{"formula": "La3ScSe6", "sg": "Cmc21", "xc": "r2SCAN+rVV10", "electron effective mass m* [m_e]": 2.10}
{"formula": "Y₃Zr₂NbN₆", "sg": "#12", "xc": "r2SCAN", "compression modulus [GPa]": 221}